Computed values

According to r²SCAN+rVV10, Nb3SBr7 (P3m1) has an electron density of states mass of 7.2 m_e, an effective density of conduction states at 300 K of 4.9e+20 per cm³, a distance to the next conduction band of 0.67 eV, a hole mass of 6.8 m_e, a hole density of states mass of 11 m_e and an effective density of valence states at 300 K of 9.5e+20 per cm³.
At the r²SCAN level, K2Li2SiO4 (P-1) shows an electron density of states mass of 0.51 m_e, an effective density of conduction states at 300 K of 9.1e+18 per cm³, a distance to the next conduction band of 2.00 eV, a hole mass of 4.4 m_e, a hole density of states mass of 7.5 m_e and an effective density of valence states at 300 K of 5.1e+20 per cm³.